LAK predicts that Pb3Ti2SnO9 in Pm has an E_form of -2.4 eV/atom.
DFT-r2SCAN gives Cd4Zn2S3Se3 in P-3m1, No. 164 an E_form of -0.6 eV/atom.